Simulation summary

[r2SCAN] Ni2Mn5VTi2Zr2 [Cm]: density = 6.61 g cm⁻³, energy relative to the most stable decomposition products = 39 meV/atom, atomisation energy per atom = 4.46 eV per atom, electronic DOS g(EF) = 0.76 per eV per atom
[r2SCAN] Ir2CaO5 [P2/m]: density = 9.17 g cm⁻³, energy relative to the most stable decomposition products = 45 meV/atom, atomisation energy per atom = 5.32 eV per atom, electronic DOS g(EF) = 0.39 per eV per atom